Computed values

IrSi (Pnma), dissolved Ca, rich limits set by the pure elements or spontaneous vacancies, ignoring other compounds by RPBE on r2SCAN geometries (remark: the same calculation in r2SCAN missed its lab check; may not be converged with the cell's size; this route is in doubt) → equilibrium E_a for Si-vacancy-assisted diffusion from the ground-state site, Ir-rich 2.23 eV, equilibrium E_a for Si-vacancy-assisted diffusion from the ground-state site, Si-rich 5.75 eV
TiSi2 (Cmcm), dissolved Li, rich limits set by the pure elements or spontaneous vacancies, ignoring other compounds by optB86b-vdW on r2SCAN geometries (remark: the same calculation in r2SCAN missed its lab check) → equilibrium E_a for Si-vacancy-assisted diffusion from the ground-state site, Ti-rich 0.82 eV, equilibrium E_a for Si-vacancy-assisted diffusion from the ground-state site, Si-rich 1.67 eV
NiSi2 (Fm-3m), tin impurity atoms dissolved, rich limits from the elemental reference phases or the onset of spontaneous vacancy formation, neglecting secondary compound phases by PBEsol on r2SCAN geometries (remark: the same calculation in r2SCAN missed its lab check; this route is in doubt) → equilibrium E_a for Si-vacancy-assisted diffusion from the ground-state site, Ni-rich 0.91 eV, equilibrium E_a for Si-vacancy-assisted diffusion from the ground-state site, Si-rich 1.58 eV